Simulation summary

At the HSE06 on r²SCAN geometries level, an O atom (bonded to 1 Ga and 3 Zn; 3.77 Å from the defect) at an O vacancy (charge +2; the missing O was bonded to 1 Ga and 2 Zn; nearest metals Zn at 2.1 Å, Zn at 2.1 Å, Ga at 2.5 Å, Zn at 2.9 Å and Zn at 3.3 Å) in amorphous Ga-Zn-O with Ga:Zn = 1:2 (remark: such values missed their lab check; a learned potential made the glass; includes a lasting rearrangement of the glass) shows a ¹⁷O QCC (C_Q) of -2.91 MHz.